{"formula": "RbSrSb", "sg": "P4/nmm", "xc": "PBEsol", "B_0 [GPa]": 16}
{"formula": "Fe₁₃InGa₂", "sg": "Amm2", "xc": "PET-OMat-S (machine-learned potential)", "B_0 [GPa]": 124}
{"formula": "MoNi₅", "sg": "Cmmm", "xc": "PET-OMat-S (machine-learned potential)", "B_0 [GPa]": 211}
{"formula": "Y₄InSe₃", "sg": "I4/mmm", "xc": "PBEsol", "B_0 [GPa]": 74}